Simulation summary

crystal  symmetry  system  functional  remark  highest Γ-point phonon frequency [cm^-1]
Ag1 Au1 Te1 Y2  #187  -  HSE06  without LO-TO splitting  193
Au2 Ca2 P1 Sb1  #156  pressurized to 4 GPa  HSE06  without LO-TO splitting  246
Cd1 Pb1 Se3 Sn1  #156  -  r²SCAN  without LO-TO splitting  160
Ga2 K2 S2 Se1 Te1  #6  -  PBEsol  without LO-TO splitting  463
In8 Mg1  #139  -  HSE06  without LO-TO splitting  150
Li1 S8  #2  -  optB88-vdW  without LO-TO splitting  651
Al2 As4 Ga3 Sb1  #8  -  GFN1-xTB (tight binding)  without LO-TO splitting  345
Au1 Cu1 Li1 P1 Se4  #82  +1.5% [001] uniaxial strain, lateral dimensions fixed  HSE06  without LO-TO splitting  411
Ca1 Cu4 P2  #166  fixed CaCu$_{4}$As$_{2}$ cell  PBEsol  without LO-TO splitting  288
Bi1 K1 S1 Te1  #160  -  r²SCAN  without LO-TO splitting  206
Be3 Mg5 S6 Se2  #156  -  HSE06  without LO-TO splitting  633
cubic antiperovskite Ca$_{3}$GeO  -  -  SOGGA11  without LO-TO splitting  305